2H-WTe2 (P63/mmc), sheet, 4 layers by r²SCAN+rVV10 (remark: doubtful) => directionally averaged hole effective mass (harmonic mean) 0.383 m_e